First-principles data

Formula  Symmetry  Theory  Calculated band gap E_g [eV]
Au1 I4 Li1 O12  No. 2  HSE06  3.10
As2 La6 P3 Sb1  No. 12  HSE06  0.00
TlBaBr3  Cmcm  r²SCAN+rVV10  3.89
Ga2 In1 Ni9  No. 123  r2SCAN  0.00